Calculated properties

hydroxylated monoclinic ZrO$_{2}$($\bar{1}$11) (4.5 bridging OH per nm²) with adsorbed SiH$_{2}$I$_{2}$, associative (non-dissociative) adsorption at 0.75 nm⁻² by HSE06-D3//r2SCAN+rVV10 (remark: not checked against measurements; at best metastable, as a reacted form is lower in r2SCAN+rVV10; a bond of the surface opens) -> adsorption energy, defined as E(adsorbate/surface) − E(surface) − E(free adsorbate) -2.51 eV
Mo(C$_{6}$H$_{6}$)$_{2}$ adsorbate on a clean Cu$_{2}$O(111) substrate, associative (non-dissociative) adsorption at 0.81 nm⁻² by ωB97M-V//r2SCAN+rVV10 (remark: not checked against measurements; at best metastable, as a reacted form is lower in r2SCAN+rVV10) -> adsorption energy, defined as E(adsorbate/surface) − E(surface) − E(free adsorbate) -1.31 eV
ZrCl4 adsorbed on chlorinated monoclinic HfO2(-111), with 2.3 terminal Cl and 6.9 bridging Cl per nm², coverage 0.76 per nm², intact by rev-vdW-DF2//r2SCAN+rVV10 (remark: not checked against measurements) -> adsorption energy, defined as E(adsorbate/surface) − E(surface) − E(free adsorbate) -0.47 eV
tBuOH adsorbed on bare C54-TiSi2(001), associative (non-dissociative) adsorption at 0.64 nm⁻² by rev-vdW-DF2 (remark: not checked against measurements; the thin slab distorts; the surface is metastable, as it has a lower form) -> adsorption energy, defined as E(adsorbate/surface) − E(surface) − E(free adsorbate) -1.20 eV